First-principles data

According to DFT (r2SCAN), BaSiO$_3$ (barium metasilicate) (P2$_1$/c) has a formation energy of -3.22 eV/atom. As measured, BaSiO3 (P212121) has a formation enthalpy of -1623.6 kJ/mol (298 K).